DFT results

r²SCAN with semicore states predicts that an O atom (bonded to 2 In and 2 Zn at 1.97 to 2.41 Å) in a-InGaZnO4 (low density, 5.53 g/cc) (defect-free quenched configuration #7) (remark: such values missed their lab check; a learned potential made the glass) has a ¹⁷O quadrupole coupling constant (C_Q) of -1.44 MHz.